Computed values

According to MACE-MPA-0 (machine-learned potential), Au4InGa2 (R-3m) has a heat of formation of -0.15 eV/atom.
At the HSE06 level, V₄CoOs₃ (Im-3m, No. 229) (remark: doubtful: it includes the strain energy of another functional's geometry) shows a heat of formation of -0.43 eV/atom.
At the r2SCAN level, CdHg₄Se₂Te₃ (I-4m2, No. 119) shows a heat of formation of -0.28 eV/atom.
According to SevenNet-0 (machine-learned potential), LaNbO4 (P2/c) has a heat of formation of -3.13 eV/atom.
At the PBEsol level, YLuSb₂O₈ (C2, No. 5) shows a heat of formation of -2.41 eV/atom.
At the r2SCAN+D3(BJ) level, In₂Ga₂SSe₃ (Pm, No. 6) shows a heat of formation of -0.68 eV/atom.
According to r2SCAN, K₂CuO₂ (I4/mmm, No. 139) has a heat of formation of -1.15 eV/atom.
At the HSE06 level, GaAlAsSb (Cm, No. 8) (remark: doubtful: it includes the strain energy of another functional's geometry) shows a heat of formation of 0.00 eV/atom.
At the HSE06 level, MgAg₃Zn₃ (P6₃/m, No. 176) (remark: doubtful: it includes the strain energy of another functional's geometry) shows a heat of formation of -0.10 eV/atom.
At the LDA level, NbMoN₂ (P6₃/mmc, No. 194) (remark: doubtful: it includes the strain energy of another functional's geometry) shows a heat of formation of -1.39 eV/atom.
At the PET-OMAD-S (machine-learned potential) level, K₄AuBr₂Cl (P2/m, No. 10) shows a heat of formation of -1.41 eV/atom.
At the SevenNet-0 (machine-learned potential) level, Sr2SO5 (C2) shows a heat of formation of -1.66 eV/atom.
According to r2SCAN, CdHg₃STe₃ (Amm2, No. 38) has a heat of formation of -0.29 eV/atom.
At the r2SCAN level, BaNiO₂ (Cmcm, No. 63) shows a heat of formation of -2.06 eV/atom.
According to OFR2, SrNiSn₂Pb (Imm2, No. 44) (remark: doubtful: it includes the strain energy of another functional's geometry) has a heat of formation of -0.39 eV/atom.
According to PBEsol, CsRbMg₄Hg₄As₆ (Fmmm, No. 69) has a heat of formation of -0.37 eV/atom.
At the r2SCAN+rVV10 level, Sc₃SiSe (P2₁/m, No. 11) (remark: doubtful: it includes the strain energy of another functional's geometry) shows a heat of formation of -1.08 eV/atom.
At the r2SCAN+SOC level, HfZn₃Al₃ (R-3m, No. 166) shows a heat of formation of -0.15 eV/atom.
At the r2SCAN level, Mg₅ZnSc₃As₆ (R3, No. 146) shows a heat of formation of -0.87 eV/atom.
According to LDA, a sheet of GeBiSbTe4 (C2/m) (1 layer) (remark: doubtful: it includes the strain energy of another functional's geometry) has a heat of formation of -0.10 eV/atom.
According to LDA, TiNbGaC (P6₃mc, No. 186) has a heat of formation of -0.77 eV/atom.
At the r2SCAN+D3(BJ) level, Hf₃PtSe₈ (C2/m, No. 12) shows a heat of formation of -1.23 eV/atom.
According to MS-B86bl, Hg₆Te₅Se (Pm, No. 6) (remark: doubtful: it includes the strain energy of another functional's geometry) has a heat of formation of -0.20 eV/atom.
According to HSE06, MgLaNi₂Si₂ (P-3m1, No. 164) (remark: doubtful: it includes the strain energy of another functional's geometry) has a heat of formation of -0.65 eV/atom.
At the HSE06 level, GaAl₅ (P-6m2, No. 187) (remark: doubtful: it includes the strain energy of another functional's geometry) shows a heat of formation of 0.06 eV/atom.
According to LDA, HfPd₄Zn₅ (P4/mmm, No. 123) (remark: doubtful: it includes the strain energy of another functional's geometry) has a heat of formation of -0.47 eV/atom.
According to OFR2, V₅Ru (Cmmm, No. 65) (remark: doubtful: it includes the strain energy of another functional's geometry) has a heat of formation of -0.23 eV/atom.
At the MACE-MPA-0 (machine-learned potential) level, MgLaSn (P4/nmm, No. 129) shows a heat of formation of -0.59 eV/atom.
According to rev-vdW-DF2, CdVO3 (P-1) has a heat of formation of -2.00 eV/atom.
At the PET-MAD-S 1.6 (machine-learned potential) level, TiNb4Mo5 (P4/mmm) shows a heat of formation of -0.09 eV/atom.
At the PBEsol level, BaY₂NiO₅ (Immm, No. 71) (remark: not the ground state; doubtful) shows a heat of formation of -2.78 eV/atom.
In experiments on NaN3 (R-3m), the formation enthalpy is 21.3 kJ/mol, or 0.0552 eV/atom (298 K). At the TM level, NaN3 (R-3m) (remark: doubtful: it includes the strain energy of another functional's geometry) shows a heat of formation of -0.09 eV/atom.